| Formula | Case | Functional | Mean length of the Rh–S bonds joining the added atoms to the substrate [angstrom] |
|---|---|---|---|
| fcc rhodium (100) surface with one adsorbed sulfur atom per cell | surface cell area 116 Å² | r2SCAN meta-GGA | 2.32 |